Simulation summary

Q: What does r2SCAN+rVV10 give for YNiI (yttrium nickel iodide) (#164)?
A: The volume per atom is 26 Å³/atom.

Q: What does r2SCAN+rVV10 give for Tl2CdBr4 (thallium cadmium bromide) (#4)?
A: The formation energy from the elements is -1.0 eV per atom.

Q: What does r2SCAN give for Zr3Ni4Ge4 (zirconium nickel germanide) (#71)?
A: The formation energy from the elements is -0.8 eV per atom.

Task: estimate the r2SCAN result for BaLu2ZnO5 (I4/mcm).
Answer: electronic dielectric permittivity εel (r2SCAN meta-GGA) 4.38